First-principles data

Compound & Symmetry & System & Theory & Result \\
\hline
WNb$_{10}$ & #12 & - & DFT (PBEsol) & lowest zone-centre optic mode frequency (negative when imaginary) 110.5 cm⁻¹ \\
Pb$_5$Si$_8$C & #160 & - & r2SCAN+rVV10 & density of states within about 0.4 eV of the Fermi energy 0.374 states/eV per atom \\
Ca2SnO4 & Pbam & +1.5% biaxial strain in the (010) plane & MS-B86bl & ΔE vs. the undeformed cell 2.969 meV/atom; half-trace of the in-plane stress tensor (compression negative) 2.729 GPa \\
SrCF & #12 & biaxially strained by -3% in the (001) plane & GW (G0W0@HSE06) & theoretical E$_{gap}$ 6.78 eV \\
MnNi2Al & P4/mmm & - & PET-OMat-S (machine-learned potential) & lowest zone-centre optic mode frequency (negative when imaginary) 176.2 cm⁻¹ \\
TaAuBr$_6$ & #148 & - & DFT (PBEsol) & electron effective mass 0.89 m_e \\
SrO2 & Pnma & +1.6% biaxial strain in the (001) plane & HSE06 hybrid DFT & theoretical lowest direct bandgap 4.787 eV; median of the energy distribution of optical transitions 11.67 eV \\
Zn$_2$Pb$_3$STe$_4$ & #160 & P = 6 GPa & PET-MAD-S 1.6 (machine-learned potential) & V/N 25.6 Å^3/atom \\
CdMgSe$_2$ & #187 & - & HSE03 & theoretical lowest direct bandgap 1.403 eV \\
Cs3KRb2O6 & Imm2 & +2.4% biaxial strain in the (001) plane & HSE06 hybrid DFT & theoretical lowest direct bandgap 3.100 eV; direction-averaged hole mass m$_h$ (harmonic mean) 2.446 m_e; ΔE vs. the undeformed cell 3.839 meV/atom; half-trace of the in-plane stress tensor (compression negative) 1.150 GPa \\
CdRhCl6 & R-3 & - & SevenNet-0 (machine-learned potential) & bulk modulus B 23 GPa \\
BaScCuSe3 & Cmcm & +3% uniaxial strain along [100] & HSE06 hybrid DFT & theoretical lowest direct bandgap 1.912 eV \\